Calculations on Zn2SSe [P-4m2, no. 115] with PET-OMAD-S (machine-learned potential) yield a lowest optical phonon frequency at Γ (imaginary shown as negative) of 78.06 cm^-1.

Calculations on CSiO4 [F-43m, no. 216] with GGA-PBE yield a lowest optical phonon frequency at Γ (imaginary shown as negative) of -218.0 cm^-1.

With PET-MAD-S 1.6+D3(BJ) (machine-learned potential), we obtain for KLiAu2S2 [Amm2, no. 38] ((001) plane strained biaxially by +1.6%, remaining dimensions unchanged) a lowest optical phonon frequency at Γ (imaginary shown as negative) of -176.8 cm^-1.

Calculations on CoNiTe2 [P-3m1, no. 164] (+2% [0001] uniaxial strain) with GGA-PBE yield a lowest optical phonon frequency at Γ (imaginary shown as negative) of 95.43 cm^-1.

With GGA-PBEsol, we obtain for Al3PAs2 [P3m1, no. 156] a lowest optical phonon frequency at Γ (imaginary shown as negative) of 66.56 cm^-1.

With GGA-PBE, we obtain for a nanosheet of lead(II) iodide (PbI2) a lowest optical phonon frequency at Γ (imaginary shown as negative) of 53.08 cm^-1.

With r²SCAN, we obtain for boron carbide (B13C2) a lowest optical phonon frequency at Γ (imaginary shown as negative) of 389.8 cm^-1.

With GGA-PBEsol, we obtain for Al2NP [P3m1, no. 156] a lowest optical phonon frequency at Γ (imaginary shown as negative) of 144.9 cm^-1.

Calculations on RbLiTa2O6 [Fm-3m, no. 225] with GGA-PBEsol yield a lowest optical phonon frequency at Γ (imaginary shown as negative) of -205.3 cm^-1, a mean high-frequency relative permittivity of 5.553, a n∞ (orientational average) of 2.356 and a refractive index difference ne − no of 0.000.

Calculations on wurtzite GaAs [P63mc] with r²SCAN+rVV10 yield a lowest optical phonon frequency at Γ (imaginary shown as negative) of 59.15 cm^-1.

Calculations on TlSbTi2O6 [Amm2, no. 38] with MACE-MPA-0 (machine-learned potential) yield a lowest optical phonon frequency at Γ (imaginary shown as negative) of 22.12 cm^-1.

With PBE+D3(BJ), we obtain for WMoSe4 [P-6m2, no. 187] ((0001) plane strained biaxially by +2.25%, remaining dimensions unchanged) a lowest optical phonon frequency at Γ (imaginary shown as negative) of 25.46 cm^-1.